Calculated properties

cubic perovskite MoBaO$_{3}$ | DFT (r2SCAN) | maximum atomic magnetic moment μ$_{max}$: 0.82 Bohr magnetons | magnetization: 0.00 T | absolute value of the spin polarization at E$_{F}$: 0.00 % | FM stabilisation energy against the most favourable competing order: -112 meV per magnetic atom
Ag11BeMg4 (Pm-3m, No. 221) | DFT (r2SCAN) | B$_{0}$: 89 GPa
NbMo2Au2 (I4/mmm) | vdW-DF-cx | ΔH$_{f}$: 0.09 eV atom⁻¹
SrC2-II (C2/c) | hybrid DFT (HSE06) | calculated band gap: 3.48 eV
Fe$_{2}$Mn$_{8}$V$_{9}$ (I4/mmm, #139) | DFT (r2SCAN) | shear modulus μ: 91 GPa | Young's modulus of elasticity: 209 GPa
Nb$_{8}$MgC$_{6}$As$_{4}$ (P2/m, #10) | DFT (r2SCAN) | atomic volume: 14.5 A^3/atom
O20P4PbPr6 (P-1, No. 2) | hybrid DFT (HSE06) (remark: 4f levels left out) | calculated lowest direct bandgap: 5.53 eV
CaTa2O4 (Pmm2) | DFT (r2SCAN) | ΔH$_{f}$: -2.90 eV atom⁻¹
Os4GeSi3 (R3) | DFT (r2SCAN) | mass density: 13.81 g/cm³ | energy relative to competing phases: 53 meV per atom | cohesive energy per atom: 6.54 eV atom⁻¹
Zn$_{8}$Te$_{2}$Se$_{5}$S (P3m1, #156) | DFT (r2SCAN) | mass density: 5.26 g/cm³ | energy relative to competing phases: 36 meV per atom | cohesive energy per atom: 2.75 eV atom⁻¹
LuAlO3 (Pnma), (012) surface | DFT (r2SCAN) | γ$_{surf}$: 1.91 J m⁻²
SnCd$_{12}$Hg$_{5}$Se$_{6}$S$_{12}$ (Cm, #8) | r2SCAN+rVV10 | calculated band gap: 0.28 eV
BiMo2O6 (C2/c) | DFT (r2SCAN) | mass density: 7.25 g/cm³ | energy relative to competing phases: 35 meV per atom | cohesive energy per atom: 5.29 eV atom⁻¹ | D(E$_{F}$): 0.35 per eV per atom
LiScTe2 (R-3m) | r2SCAN+rVV10 | B$_{0}$: 39 GPa
Mo$_{7}$Mg$_{3}$O$_{24}$ (R3, #146), (11$\bar{2}$0)-oriented surface, on: anion | r2SCAN+U | anion-site hydrogen adsorption energy ΔE$_{ads}$: -1.53 eV
Zr$_{3}$Rh$_{4}$Te$_{4}$ (P$\bar{4}$3m, #215) | r2SCAN+rVV10 | B$_{0}$: 118 GPa
RbYS2 (R-3m), (10-14) surface | r2SCAN+rVV10 | E$_{vac}$ − E$_{VBM}$: 4.82 eV
thorium diphosphate (Cmcm, #63) | DFT (r2SCAN) | energy relative to competing phases: 14 meV per atom
LuTiNb26V26C54 (P-3m1) | DFT (PBEsol) | mass density: 7.12 g/cm³ | energy relative to competing phases: 88 meV per atom | D(E$_{F}$): 0.46 per eV per atom
Hf$_{3}$GeB$_{4}$ (P$\bar{6}$m2, #187) | DFT (r2SCAN) | shear modulus μ: 162 GPa | Young's modulus of elasticity: 384 GPa
Al$_{13}$Ti$_{5}$Zr$_{2}$ (P4/mmm, #123) | DFT (r2SCAN) (remark: the magnetic order is undecided) | maximum atomic magnetic moment μ$_{max}$: 0.48 Bohr magnetons | magnetization: 0.04 T | absolute value of the spin polarization at E$_{F}$: 4 % | FM stabilisation energy against the most favourable competing order: 0.0 meV per magnetic atom
Ti$_{17}$GaO$_{36}$ (Cmmm, #65) | DFT (r2SCAN) | atomic volume: 10.4 A^3/atom
Sr4SiTeSe (I212121) | G0W0 from r2SCAN (with r2SCAN's spin-orbit coupling added) | smallest direct bandgap in single-shot GW (G₀W₀) with spin–orbit effects: 1.62 eV | calculated E$_{g}$,dir − E$_{g}$ (G0W0+SOC): 0.00 eV
GaZn$_{2}$PN$_{4}$ (I$\bar{4}$, #82) | DFT (r2SCAN) | ΔH$_{f}$: -0.59 eV atom⁻¹
KLu2Te4 (R-3m) | DFT (r2SCAN) | mass density: 6.19 g/cm³ | energy relative to competing phases: 108 meV per atom | cohesive energy per atom: 4.00 eV atom⁻¹ | D(E$_{F}$): 0.43 per eV per atom
CsRbC2O4 (Pnma), (112) surface | r2SCAN+rVV10 | γ$_{surf}$: 0.30 J m⁻²
Hf16Ni31InAl16 (I-43m) | DFT (r2SCAN) | ΔH$_{f}$: -0.60 eV atom⁻¹
NiCoSi$_{2}$ (P2$_{1}$/m, #11), (10$\bar{1}$)-oriented surface, spin polarization neglected | DFT (r2SCAN) | work function: 5.12 eV
Dy6Ni16Si7 (Fm-3m) | DFT (r2SCAN) (remark: 4f moments left out) | net magnetization: 0.00 μB/atom
Ta4Pt4In3Ga (P-43m) | r2SCAN+rVV10 | atomic volume: 19.4 A^3/atom
TcNiSbO$_{7}$ (P$\bar{3}$, #147) | r2SCAN+U+rVV10 | shear modulus μ: 36 GPa | Young's modulus of elasticity: 90 GPa
AuY$_{3}$O$_{6}$ (Cmmm, #65) | a learned potential, harmonic, on a structure that the potential relaxed and DFT didn't | wavenumber of the lowest-lying q = 0 optical phonon computed with an ML potential (negative for an unstable mode): 26 cm^-1 | highest Γ-point phonon frequency without LO-TO splitting (machine-learning potential): 720 cm^-1 | MLIP-predicted frequency of the softest cell-doubling mode (negative for an unstable mode): -31 cm^-1 | most negative phonon frequency (MLIP, 0 if no imaginary modes): -31 cm^-1 | highest phonon frequency from a machine-learned interatomic potential: 733 cm^-1